First-principles data

According to HSE06-D3(BJ)//r²SCAN+rVV10, the reaction Mo(CO)6 → Mo(CO)5* + CO at a full inhibitor layer of (dimethylamino)dimethyl(octyl)silane (bound by SiMe2(nOct)(NMe2) + H* → SiC10H23* + C2H7N; 2.8 per nm²) on a-SiO2 with a surface OH coverage of 4.1 per nm² (in-plane cell area 1.45 nm²) (remark: not checked against measurements; one patch of a glass that a learned potential made; the slab has a lower form) has a ΔEr for forming the adsorbed products from the non-interacting reactants of 2.16 eV.
According to transition-state theory on optB88-vdW//r²SCAN+rVV10, the reaction Ru(EtCp)(NC4H4) → C11H12NRu* + H* (by C-H scission, on the surface's metal atoms; Ru(EtCp)(NC4H4) = (ethylcyclopentadienyl)(pyrrolyl)ruthenium) on bare TiN(100) surface (supercell area 1.16 nm², p_gas = 10 Pa) (remark: r2SCAN+rVV10 missed its lab check on sticking probabilities; a lower, reacted state exists; a structure isn't fully relaxed; assumes that the H is carried off) has a log10 of the net rate per site in s⁻¹ at 150 °C, ignoring competing reactions of -9.5, a log10 of the net rate per site in s⁻¹ at 250 °C, ignoring competing reactions of -5.1, a log10 of the net rate per site in s⁻¹ at 350 °C, ignoring competing reactions of -2.1 and a log10 of the net rate per site in s⁻¹ at 450 °C, ignoring competing reactions of 0.0.
According to rev-vdW-DF2//r²SCAN+rVV10, the reaction Ru(tmm)(CO)3 → Ru(tmm)(CO)2* + CO* (Ru(tmm)(CO)3 = tricarbonyl(trimethylenemethane)ruthenium) at a full inhibitor layer of (tert-butyl)(dimethylamino)dimethylsilane (bound by SiMe2(tBu)(NMe2) → SiC8H20N* + ½ H2; 1.9 per nm²), less one molecule per cell, on pristine Ru(0001) (in-plane cell area 1.57 nm²) (remark: not checked against measurements) has a ΔEr for forming the adsorbed products from the non-interacting reactants of -3.48 eV.
At the optB88-vdW//r²SCAN+rVV10 level, the reaction [C6H6N]* + Hf(MeCp)2Me2 → Me* + [C6H6N]Hf(MeCp)2Me (Hf(MeCp)2Me2 = dimethylbis(methylcyclopentadienyl)hafnium) at a full inhibitor layer of aniline (bound by aniline → C6H6N* + ½ H2; 5.4 per nm²), less one molecule per cell, on pristine Cu(111) (in-plane cell area 1.48 nm²) (remark: not checked against measurements; a surface atom is drawn up, over an unknown barrier) shows a ΔEr for forming the adsorbed products from the non-interacting reactants of 0.62 eV and a reaction energy between isolated reactants and isolated products of 1.88 eV.